Simulation summary

Calculations on SrAu5Sn2 (space group #71) with r2SCAN yield a density of states at the Fermi level with spin-orbit coupling of 0.35 per eV per atom.
Calculations on PtCu12Au3 (space group #123) with r2SCAN yield a modulus of rigidity of 59.5 GPa, an elastic modulus (E) of 160 GPa, a Poisson coefficient of 0.34, a ρ_calc of 12.5 g/cm³, a bulk modulus of 169 GPa and an A_U of 1.0.
Calculations on C4H12N2O6V2 (space group P21/c) with r²SCAN+U+rVV10 shifted to the HSE06 gap yield a direct absorption edge (α = 1 μm⁻¹) of 4.98 eV, a theoretical absorption threshold measured from the band-gap energy of 0.06 eV, a direct absorption edge (α = 10 μm⁻¹) of 5.08 eV, an optical absorption coefficient for vertical transitions at a wavelength of 589 nm of 0.00 per μm and a maximum theoretical PV efficiency for a 0.5-micrometer-thick absorber (direct absorption only) of 0.0 %.
Calculations on Ce2(CN2)NBr (space group #65) with HSE06 yield a theoretical direct band gap of 1.99 eV.
Calculations on YAuSnSe3 (space group #62) with HSE06 yield a theoretical E_g of 0.5 eV.
With r2SCAN, we obtain for MoMnGaC (space group #186) a plasma frequency ω_p of 2.97 eV, a Fermi-surface rms average of v_F of 3.07 ×10⁵ m/s, a ρλ of 19.5 ×10⁻¹⁶ Ω m², a lowest plasma frequency ω_p of 2.27 eV, a largest principal value of ω_p of 3.26 eV and a ρ × λ (best axis) of 16.8 ×10⁻¹⁶ Ω m².
Calculations on Ba3PtP (space group P21/c) with r²SCAN+rVV10 yield a mean atoms-in-molecules (AIM) basin volume for Ba of 30.7 Å3, a mean atoms-in-molecules (AIM) basin volume for Pt of 39.3 Å3 and a mean atoms-in-molecules (AIM) basin volume for P of 40.0 Å3.
With r2SCAN, we obtain for U2SbO2 (space group #139) a plasma frequency ω_p of 1.38 eV, a Fermi-surface rms average of v_F of 1.44 ×10⁵ m/s, a ρλ of 40.2 ×10⁻¹⁶ Ω m², a lowest plasma frequency ω_p of 0.54 eV, a largest principal value of ω_p of 1.65 eV and a ρ × λ (best axis) of 28.8 ×10⁻¹⁶ Ω m².
Calculations on Y3IrSn (space group #63) with r2SCAN yield a reflectance at 450 nm of 43 %, a reflectance at 550 nm of 50 %, a reflectance at 633 nm of 51 % and a reflectance at 650 nm of 51 %.
With r2SCAN, we obtain for Zr4PdZn (space group #123) a volume-specific absorption cross-section σ_abs/V of a small sphere in H₂O (400–700 nm) of 13 μm²/μm³ and a volume-specific absorption cross-section σ_abs/V of a small sphere in H₂O (700–1350 nm) of 4.2 μm²/μm³.
With HSE06, we obtain for Na3Li3MnI8 (space group #166) a theoretical direct band gap of 4.25 eV and a theoretical E_g^SOC of 4.17 eV.
Calculations on NaTlFeBr5 (space group #15) with r²SCAN+U+rVV10 yield a formation energy from the elements of -1.0 eV per atom.
Calculations on C12H12CoS (space group #5) with r²SCAN+rVV10 yield an elastic constant C11 of 18.7 GPa, an elastic constant C12 of 9.6 GPa, an elastic constant C13 of 9.9 GPa, an elastic constant C22 of 16.3 GPa, an elastic constant C23 of 8.0 GPa and an elastic constant C33 of 23.5 GPa.
Calculations on AlSbTe3 (space group #11) with r²SCAN+SOC yield a spin splitting ΔE_VB of 0.00 meV, an α (VB spin splitting) of 0.00 eV Å, a CB spin splitting of 0.00 meV and a spin-splitting coefficient α for conduction electrons of 0.00 eV Å.
With r²SCAN+U, we obtain for Sn2MoO6 (space group #136) a magnitude of the Mo spin magnetic moment with spin-orbit coupling of 1.13 μB.
Calculations on AgHfGe2O7 (space group C2) with r2SCAN yield a magnitude of the Ag spin magnetic moment with spin-orbit coupling of 0.46 μB.
With r2SCAN, we obtain for Sc7C2Bi3 (space group #65) a plasma frequency ω_p of 2.41 eV, a Fermi-surface rms average of v_F of 3.19 ×10⁵ m/s, a ρλ of 27.9 ×10⁻¹⁶ Ω m², a lowest plasma frequency ω_p of 0.99 eV, a largest principal value of ω_p of 2.98 eV and a ρ × λ (best axis) of 17.9 ×10⁻¹⁶ Ω m².
With r²SCAN+rVV10 shifted to the HSE06 gap, we obtain for UP2O6F2 (space group P-3m1) a direct absorption edge (α = 1 μm⁻¹) of 3.54 eV, a theoretical absorption threshold measured from the band-gap energy of 0.11 eV, a direct absorption edge (α = 10 μm⁻¹) of 6.46 eV, an optical absorption coefficient for vertical transitions at a wavelength of 589 nm of 0.00 per μm and a maximum theoretical PV efficiency for a 0.5-micrometer-thick absorber (direct absorption only) of 0.4 %.
With r2SCAN, we obtain for MgNi3As2 (space group #12) a ħω_p (intraband, unscreened) of 3.76 eV, a minimum principal-axis bare plasma energy ħω_p,min of 2.82 eV, a lowest-energy plasmon of 18.14 eV, a −ε′/ε″ (633 nm) of 0.10, a solar absorptance of an opaque sample of 42 % and a fraction of daylight transmitted by a 10-nm-thick film of 30 %.
Calculations on Cs2LaNpS4 (space group #164) with r²SCAN+rVV10 yield an effective mass of electrons of 0.53 m_e.
Calculations on C10H4O2S2 (space group #14) with HSE06 yield a theoretical E_g of 2.5 eV.
Calculations on barium monogermanide (space group #63) with r2SCAN yield a ħω_p (intraband, unscreened) of 1.84 eV, a minimum principal-axis bare plasma energy ħω_p,min of 0.84 eV, a lowest-energy plasmon of 9.36 eV, a solar absorptance of an opaque sample of 60 %, a fraction of daylight transmitted by a 10-nm-thick film of 33 % and an energy width ΔE of the hyperbolic window of 0.00 eV.
Calculations on La8Ga2Ti2O19 (space group Pm) with r²SCAN shifted to the HSE06 gap yield a refractive index at 589 nm for light polarized at 29° to a of 2.00, a n_b(589 nm) of 2.01 and a refractive index (589 nm, 28° from c) of 2.01.
With r²SCAN+rVV10, we obtain for K8HI4Br3 (space group #166) a mean atoms-in-molecules (AIM) basin volume for K of 23.1 Å3, a mean atoms-in-molecules (AIM) basin volume for H of 31.6 Å3, a mean atoms-in-molecules (AIM) basin volume for I of 60.1 Å3 and a mean atoms-in-molecules (AIM) basin volume for Br of 48.6 Å3.